* initially bare β-Si3N4(10-10), after adsorbing 4.5 Cl per nm², 1.32 nm² cell: RPBE//r2SCAN+rVV10 (remark: a rebuilt layer, which a real surface needn't reach) ΔE_vac vs. the unmodified surface (referenced to the potential deep in the slab) 0.23 eV
* the reaction Ni(CH2CHCH2)* → Ni* + CH2CHCH2* on Ni-terminated δ-Ni2Si(100) (axes b < a < c): rev-vdW-DF2 (remark: the saddle has no imaginary mode on a rigid slab) breaking Ni-C bond distance at the TS 2.62 Å, Bader charge on the adsorbate in the transition state (net) -0.33 e, zero-point energy correction to the forward activation energy -0.02 eV
* surface reaction CCHCHCO(ads) + O(ads) → CCCHCO(ads) + OH(ads) on Mo(110): RPBE//rev-vdW-DF2 activation energy relative to the separately adsorbed reactants 2.14 eV
* monoclinic (P21/c) Hf0.5Zr0.5O2 with La on 6.25% and Ti on 3.12% of cation sites and compensating vacancies on 1.56% of O sites, stress-free, one quasi-random Zr15Hf14La2TiO63 cell: hybrid DFT (HSE06) (remark: not checked against measurements) computed VBM–CBM gap (counting any defect levels) 4.5 eV